First-principles data

Q: What does optB86b-vdW on r²SCAN geometries give for migration of the sodium interstitial in V2N (vanadium nitride) [No. 162] (remark: not checked against measurements)?
A: The E_m in the (001) plane is 0.89 eV, the barrier to long-range 3D migration is 1.67 eV and the solution energy at the highest saddle point, relative to bulk Na is 7.91 eV.

Q: What does RPBE on r²SCAN geometries give for migration of the titanium interstitial in Ni3Si (nickel silicide) [No. 221] (remark: not checked against measurements)?
A: The barrier to long-range 3D migration is 1.34 eV, the solution energy at the highest saddle point, relative to bulk Ti is 3.97 eV, the energy cost of the true interstitial over the most stable form, where it replaces a host atom on its site is 1.27 eV and the activation energy for migration as a true interstitial, with no stop on a host atom's site is 1.68 eV.

Task: estimate the r2SCAN result for Re migration by the vacancy mechanism in HfB2 [P6/mmm] (on Hf's site, paired with a vacancy of Hf) (remark: not checked against measurements; activation energies built on it missed their lab check).
Answer: E_m in the (001) plane 6.01 eV, upper limit on the migration energy for diffusion in all three dimensions 9.11 eV and highest transition-state energy among the impurity hops, referenced to the ground-state impurity–vacancy complex 5.87 eV

Q: What does PBEsol give for Al interstitial transport along the (11-21) twin in WC-structured TaN (remark: not checked against measurements; some host atoms leave their sites in the lowest form)?
A: The ΔE_m ([11-2-6]) is 3.87 eV.

Task: estimate the PBEsol on r²SCAN geometries result for germanium diffusing by the vacancy mechanism in Mo2C (molybdenum carbide) [No. 60] (on Mo's site, paired with a vacancy of Mo, axes a < c < b) (remark: not checked against measurements; activation energies built on it missed their lab check).
Answer: migration barrier E_m (∥ [001]) 3.46 eV, in-plane (010) migration barrier, upper bound 3.51 eV, upper limit on the migration energy for diffusion in all three dimensions 3.59 eV and highest transition-state energy among the impurity hops, referenced to the ground-state impurity–vacancy complex 3.51 eV

Q: What does PBEsol give for diffusion of the pair of substitutional Co and a vacancy on Ni sites along the Σ3 (111)[1-10] symmetric tilt grain boundary in CsCl-type NiAl (remark: not checked against measurements; a lower path may exist)?
A: The ΔE_m ([1-10]) is 2.83 eV, the ΔE_m ([11-2]) is 2.83 eV, the minimum migration barrier over directions, relative to the bulk value is -0.28 eV and the migration barrier in the easiest direction minus the bulk's, plus the segregation energy is -0.45 eV.

Task: estimate the RPBE on r²SCAN geometries result for migration of the titanium interstitial in ZrB2 (zirconium boride) [No. 191] (remark: not checked against measurements; a lower path may be missing).
Answer: E_m in the (001) plane 0.80 eV and barrier to long-range 3D migration 1.00 eV

Task: estimate the optB86b-vdW on r²SCAN geometries result for iron diffusing by the vacancy mechanism in Ru2Al3 intermetallic [No. 139] (on Al's site, paired with a vacancy of Al) (remark: not checked against measurements; an upper bound; activation energies built on it missed their lab check).
Answer: E_m in the (001) plane 0.80 eV, upper limit on the migration energy for diffusion in all three dimensions 2.91 eV and highest transition-state energy among the impurity hops, referenced to the ground-state impurity–vacancy complex 0.61 eV

Q: What does RPBE on r²SCAN geometries give for iron diffusing by the vacancy mechanism in V2AlC (vanadium aluminum carbide) [No. 194] (on Al's site, paired with a vacancy of Al) (remark: not checked against measurements; activation energies built on it missed their lab check)?
A: The E_m in the (001) plane is 0.87 eV and the highest transition-state energy among the impurity hops, referenced to the ground-state impurity–vacancy complex is 0.87 eV.

Q: What does HSE06 give for migration of the palladium interstitial in cubic BAs (path: the lowest for long-range travel, charge 0) (remark: not checked against measurements)?
A: The E_m is 1.08 eV, the pressure derivative of the migration barrier, dE_m/dP is -0.7 Å^3, the biaxial strain sensitivity of the activation energy for migration, (001) plane, tension positive is 9 meV/%, the smallest signed change in migration barrier per unit tensile strain over all orientations, uniaxial stress along [110] is -16 meV/% and the largest (most positive) strain coefficient of the migration energy among orientations, under uniaxial tension along [110] is 25 meV/%.

Task: estimate the r2SCAN result for migration of the calcium interstitial in hexagonal La2O3 (path: the lowest for long-range travel within one plane, charge +2) (remark: not checked against measurements).
Answer: E_m 1.62 eV, pressure derivative of the migration barrier, dE_m/dP 19.6 Å^3, biaxial strain sensitivity of the activation energy for migration, (001) plane, tension positive 254 meV/%, smallest signed change in migration barrier per unit tensile strain over all orientations, uniaxial stress along [100] 19 meV/% and largest (most positive) strain coefficient of the migration energy among orientations, under uniaxial tension along [100] 68 meV/%

Task: estimate the r2SCAN result for Al migration by the interstitial mechanism in Mo3Si [Pm-3n] (remark: not checked against measurements; a lower path may be missing).
Answer: barrier to long-range 3D migration 1.45 eV, solution energy at the highest saddle point, relative to bulk Al 7.47 eV and activation energy for migration as a true interstitial, with no stop on a host atom's site 1.41 eV